Computed values

InGaZnO4 (amorphous), Ga atom (bonded to 4 O; 3.84 Å from the defect) at interstitial H (charge -1; as H on metal; nearest metals Zn at 1.7 Å, In at 2.1 Å, Zn at 2.9 Å, Ga at 3.0 Å and In at 3.2 Å); LAK on r2SCAN geometries (remark: such values missed their lab check; a learned potential made the glass; usually not the lowest form at this charge; includes a lasting rearrangement of the glass); NQCC C_Q for Ga-71 28.2 MHz